Crystal, System, Theory, Remark, Energy of the transition state relative to the gas-phase reactant [eV]
POF3(a) → PF2O(a) + F(a) on the Rh(100) facet, -, RPBE//rev-vdW-DF2, -, 0.45
Ru(acac)2(CO)2* → Ru(acac)(CO)2* + acac* step on Ru(10-15) with 5.9 CO per 100 Å² preadsorbed, "1.69 nm² cell, acac: acetylacetonate", r2SCAN+rVV10//rev-vdW-DF2, the same calculation in rev-vdW-DF2 missed its lab check on clean surfaces' barriers; any barrier to entering the layer is left out; DFT didn't follow the whole path, -2.29
elementary step Mo((CH3)3CN)2(N(CH3)2)2(ads) → Mo((CH3)3CN)2(N(CH3)2)(ads) + N(CH3)2(ads) on NH-precovered Mo(321) (9.0 NH nm⁻²), supercell area of 1.67 nm², rev-vdW-DF2, "this method missed its lab check on clean surfaces' barriers; the layer rearranges into a higher form than its reference, and a lower one may exist; the search may have missed a lower arrangement of the layer; any barrier to entering the layer is left out", -1.74
hydrogen loss from adsorbed CH3CH(CH3)OH (CH3CH(CH3)OH* → CH3CH(CH2)OH* + H*) on the Ir(111) slab carrying 1.9 preadsorbed C5H4Me groups per nm², supercell area of 1.61 nm², optB88-vdW//rev-vdW-DF2, the same calculation in rev-vdW-DF2 missed its lab check on clean surfaces' barriers; any barrier to entering the layer is left out, 0.12